DFT results

Task: estimate the r²SCAN result for KMgCoH6 [P312].
Answer: electron DOS effective mass 4.0 m_e, effective DOS Nc (T = 300 K) 2e+20 per cm³, energy separation to the next conduction band 1.11 eV, effective mass of holes 44 m_e, density-of-states mass md* for holes 36 m_e and VB effective density of states at 300 K 5.3e+21 per cm³